Calculated properties

Within HSE06 (on a learned potential's structures, which DFT didn't relax again where its forces were small, with any size correction from that potential's own relaxations, and in HSE06's lattice), lithium iron(III) oxide [P63mc, no. 186] (ion: Li, by: vacancy, directions: 1) is found to have a V_Li hopping barrier E_mig for the easiest percolating pathway at the HSE06 level of 0.19 eV.

Within a search for hops corrected in HSE06 (with a learned potential, which alone relaxed some or all structures), LiFeVO4 [Pnma, no. 62] (ion: Li, by: vacancy, directions: 1) is found to have a V_Li hopping barrier E_mig for the easiest percolating pathway at the HSE06 level of 0.12 eV.